WUB4 (Cmmm), biaxial ε_∥ = +1%, (001) plane
functional: r2SCAN
remark: doubtful
net magnetization: 0.32 μB/atom

Mn3Al4 (I4/mmm)
functional: r2SCAN
net magnetization: 1.32 μB/atom

wurtz-kesterite FeAg2SiS4, udud magnetic order
functional: HSE06
net magnetization: 0.00 μB/atom

Ni5Mn (P-62m), biaxial ε_∥ = -2.25%, (0001) plane
functional: mBEEF
net magnetization: 1.14 μB/atom

Fe2MnTi3 (P4/mmm)
functional: AM05
remark: doubtful
net magnetization: 0.06 μB/atom

Ti5Co4Ag (P4/mmm), +1.5% uniaxial strain along [110]
functional: r2SCAN
remark: doubtful
net magnetization: 0.47 μB/atom

Ni3Co (I4/mmm), in the PtNi3 lattice
functional: r2SCAN
net magnetization: 1.08 μB/atom
observed: unstrained Ni3Co (Fm-3m): saturation moment per atom = 0.9 μB (extrapolated to 0 K and infinite field, magnetic induction)

WTiV2S8 (Pmm2)
functional: r2SCAN
net magnetization: 0.15 μB/atom